Calculations on MnNbSi [No. 189] (-3% biaxial strain in the (0001) plane) with GGA-PBEsol yield a net magnetic moment μ of 0.29 μB per atom.